Relaxed structures from a DFT study of the reaction C2H5* + H* → C2H6(g) (recombinative desorption) at an adatom and the nearest rest atom (N-C2H5 and In-H) on otherwise H-covered InN(0001)-2×2 with N adatoms

They can include metastable forms and reference structures, such as a clean host or a free molecule. Learned potentials proposed many of the starting structures, and made any amorphous part.

A slab (B3C2F9H19In48N51), relaxed in r2SCAN+rVV10 with the first 45 atoms held:
132
Lattice="12.2549 0 0 -6.1275 10.6131 0 0 0 30" pbc="T T F"
F 3.507 1.156 6
F 9.5 2.459 6
F -0.753 3.46 6
F -2.62 4.693 6
F 3.373 5.997 6
F 5.375 6.998 6
F 3.507 8.231 6
F -2.754 9.535 6
F -0.753 10.536 6
B 4.085 0 6.457
B -2.042 3.538 6.457
B 4.085 7.075 6.457
H 10.213 0 6.987
H 1.021 1.769 6.987
H 7.149 1.769 6.987
H 4.085 3.538 6.987
H 1.021 5.307 6.987
H 7.149 5.307 6.987
H -2.043 7.075 6.987
H -5.106 8.844 6.987
H 1.021 8.844 6.987
N 4.085 0 7.997
N 10.213 0 7.997
N 1.021 1.769 7.997
N 7.149 1.769 7.997
N -2.042 3.538 7.997
N 4.085 3.538 7.997
N 1.021 5.307 7.997
N 7.149 5.307 7.997
N -2.043 7.075 7.997
N 4.085 7.075 7.997
N -5.106 8.844 7.997
N 1.021 8.844 7.997
In 2.042 0 8.685
In 8.17 0 8.685
In -1.021 1.769 8.685
In 5.106 1.769 8.685
In 2.042 3.538 8.685
In 8.17 3.538 8.685
In -1.021 5.307 8.685
In 5.106 5.307 8.685
In -4.085 7.075 8.685
In 2.042 7.075 8.685
In -1.021 8.844 8.685
In 5.106 8.844 8.685
N 8.178 0.013 10.836
N 5.109 1.777 10.835
N 11.222 1.759 10.847
N 8.168 3.523 10.847
N 2.051 3.551 10.837
N -1.017 5.314 10.834
N 5.095 5.298 10.846
N -4.079 7.088 10.836
N 2.042 7.061 10.847
N -1.033 8.836 10.847
N 5.109 8.852 10.835
N -4.086 10.598 10.847
In 4.093 0.014 11.548
In 1.021 1.768 11.505
In -2.035 3.55 11.545
In 7.147 5.305 11.507
In 4.095 7.088 11.549
In 1.021 8.843 11.505
In 7.13 1.768 11.572
In 4.095 3.524 11.575
In 1.004 5.307 11.572
In -2.034 7.061 11.571
In 7.13 8.845 11.573
In 4.094 10.598 11.575
N 1.023 1.772 13.63
N 7.148 5.309 13.632
N 1.023 8.847 13.63
N 4.104 0.035 13.719
N 7.11 1.766 13.734
N 4.107 3.509 13.737
N -2.022 3.571 13.716
N 0.984 5.307 13.734
N -2.024 7.045 13.733
N 4.108 7.108 13.721
N 7.11 8.846 13.735
N 4.103 10.581 13.738
In 8.163 3.555 14.348
In 2.035 0.021 14.355
In -0.999 1.773 14.356
In 2.034 3.52 14.358
In 5.129 5.31 14.368
In 2.037 7.095 14.351
In 8.159 7.059 14.358
In -1 8.848 14.354
In 2.031 10.594 14.364
In 5.104 1.768 14.569
In -1.024 5.305 14.563
In 5.104 8.842 14.571
N 2.015 0.052 16.473
N -0.963 1.772 16.474
N 2.018 3.493 16.471
N 8.144 3.582 16.463
N 5.163 5.309 16.49
N 8.141 7.033 16.471
N 2.02 7.123 16.466
N -0.965 8.847 16.471
N 2.014 10.564 16.48
N 5.105 1.77 16.902
N -1.027 5.309 16.893
N 5.105 8.846 16.903
In 10.131 0.146 17.3
In 1.024 1.774 17.299
In 7.312 1.772 17.297
In 10.128 3.397 17.297
In 3.998 3.684 17.313
In 1.18 5.309 17.285
In 7.16 5.306 17.297
In 3.999 6.932 17.316
In -2.127 7.221 17.296
In -4.942 8.848 17.298
In 1.022 8.84 17.298
In -2.124 10.473 17.3
N 9.191 1.774 18.549
N -3.063 8.847 18.549
N 3.028 5.308 18.599
H 1.044 1.8 19.059
H 7.257 5.303 19.051
H 1.027 8.82 19.058
H 9.191 1.776 19.568
H -3.062 8.845 19.568
C 2.997 5.309 20.06
H 4.969 6.147 20.35
H 2.43 4.44 20.427
H 4.931 4.388 20.364
H 2.462 6.197 20.426
C 4.383 5.283 20.677
H 4.341 5.292 21.769

A slab (B3F9H13In48N51), relaxed in r2SCAN+rVV10 with the first 45 atoms held:
124
Lattice="12.2549 0 0 -6.1275 10.6131 0 0 0 30" pbc="T T F"
F 3.507 1.156 6
F 9.5 2.459 6
F -0.753 3.46 6
F -2.62 4.693 6
F 3.373 5.997 6
F 5.375 6.998 6
F 3.507 8.231 6
F -2.754 9.535 6
F -0.753 10.536 6
B 4.085 0 6.457
B -2.042 3.538 6.457
B 4.085 7.075 6.457
H 10.213 0 6.987
H 1.021 1.769 6.987
H 7.149 1.769 6.987
H 4.085 3.538 6.987
H 1.021 5.307 6.987
H 7.149 5.307 6.987
H -2.043 7.075 6.987
H -5.106 8.844 6.987
H 1.021 8.844 6.987
N 4.085 0 7.997
N 10.213 0 7.997
N 1.021 1.769 7.997
N 7.149 1.769 7.997
N -2.042 3.538 7.997
N 4.085 3.538 7.997
N 1.021 5.307 7.997
N 7.149 5.307 7.997
N -2.043 7.075 7.997
N 4.085 7.075 7.997
N -5.106 8.844 7.997
N 1.021 8.844 7.997
In 2.042 0 8.685
In 8.17 0 8.685
In -1.021 1.769 8.685
In 5.106 1.769 8.685
In 2.042 3.538 8.685
In 8.17 3.538 8.685
In -1.021 5.307 8.685
In 5.106 5.307 8.685
In -4.085 7.075 8.685
In 2.042 7.075 8.685
In -1.021 8.844 8.685
In 5.106 8.844 8.685
N 8.174 0.015 10.835
N 5.115 1.777 10.831
N 2.048 3.547 10.845
N 8.166 3.522 10.845
N -1.019 5.318 10.831
N 5.097 5.302 10.842
N -4.074 7.087 10.835
N 2.043 7.064 10.842
N -1.033 8.833 10.845
N 5.107 8.847 10.832
N 11.225 1.76 10.859
N -4.089 10.601 10.859
In 4.102 0.014 11.539
In 1.021 1.768 11.534
In -2.039 3.56 11.539
In 7.148 5.306 11.506
In 1.021 8.843 11.506
In 7.131 1.77 11.58
In 4.103 3.526 11.563
In 1.002 5.317 11.563
In -2.033 7.061 11.58
In 4.091 7.085 11.554
In 7.125 8.834 11.565
In 4.088 10.588 11.565
N 7.152 5.31 13.626
N 1.022 8.849 13.626
N 4.125 0.039 13.714
N 1.021 1.769 13.694
N 7.106 1.773 13.742
N 4.123 3.516 13.721
N -2.028 3.592 13.714
N 0.983 5.329 13.721
N -2.018 7.041 13.742
N 4.102 7.105 13.719
N 7.098 8.82 13.731
N 4.089 10.558 13.731
In 11.192 1.768 14.293
In 2.065 3.577 14.315
In -4.065 10.576 14.293
In 8.155 3.564 14.36
In 5.136 5.319 14.38
In 8.166 7.044 14.37
In 2.039 7.108 14.38
In -0.991 8.845 14.36
In 2.017 10.594 14.37
In 5.1 1.784 14.592
In -1.006 5.309 14.592
In 5.095 8.824 14.594
N 11.224 1.757 16.454
N 2.037 3.528 16.456
N 8.156 3.588 16.474
N 5.195 5.317 16.483
N 8.162 7.023 16.482
N 2.007 7.157 16.483
N -0.97 8.857 16.474
N -4.09 10.599 16.454
N 2.002 10.58 16.482
In 1.02 1.767 16.754
N 5.091 1.791 16.916
N -0.994 5.304 16.916
N 5.101 8.835 16.919
In 10.105 0.113 17.323
In 7.309 1.784 17.3
In 10.125 3.42 17.323
In 7.158 5.306 17.316
In -2.11 7.222 17.3
In -4.954 8.807 17.323
In 1.016 8.852 17.317
In -2.1 10.478 17.323
In 4.008 3.734 17.411
In 1.23 5.338 17.41
In 3.979 6.891 17.394
N 9.209 1.773 18.556
N 3.06 5.3 18.622
N -3.069 8.862 18.556
H 7.253 5.298 19.07
H 0.962 8.93 19.07
H 9.193 1.775 19.575
H -3.059 8.848 19.575
